O₂ as a molecular interstitial in a low-density model of amorphous InGaZnO₄ at 5.24 g/cm³, 0 charge state, spin-triplet O₂ molecule, neither O coordinated to a metal by r2SCAN (remark: a learned potential made the glass) -> r(O–O) 1.205 angstrom, harmonic frequency of the defect's highest localized mode with the host clamped 1618 cm-1, mean Bader atomic charge Q_B of the specified O atoms -0.01 e